| Compound | Case | Theory | Remark | Result |
|---|---|---|---|---|
| pristine (100) surface of TiN | reaction Mo(CO)6 → Mo(CO)5* + CO* at a full inhibitor layer of butylamine (bound by BuNH2 → C4H10N* + ½ H2; 5.6 per nm²), 1.78 nm² cell, gas at 10 Pa | transition-state theory on optB88-vdW//r2SCAN+rVV10 | not checked against measurements; from a constrained structure, not a true saddle; its electronic state is in doubt; with estimated vibrations | log10 of the first-order rate constant for reaction of the adsorbed species, in s⁻¹, at 250 °C -29.0 |
| bare Cu(100) | HfCl4 adsorbed on a full inhibitor layer of butanethiol (bound by BuSH → C4H9S* + ½ H2; 5.9 per nm²), less one molecule per cell,, 1.01 nm² cell | r2SCAN+rVV10 | the adsorbed precursor has a lower state, perhaps behind a barrier; the reference layer relaxed to a lower form | d(Cl_mol···H_inh), shortest 2.93 angstrom; height of the precursor's Hf relative to the undisturbed layer's topmost non-H atom 2.0 angstrom; total Bader charge of the adsorbed molecule -0.07 e |